DFT results

| Formula | Symmetry | Functional | Shear modulus μ [GPa] | Young's modulus (Y) [GPa] |
|---|---|---|---|---|
| orthorhombic CsBaVO4 | Pnma | r2SCAN meta-GGA | 15 | 42 |
| orthorhombic Al$_{3}$ZnGeN$_{5}$ | P222$_{1}$ | r2SCAN meta-GGA | 120 | 300 |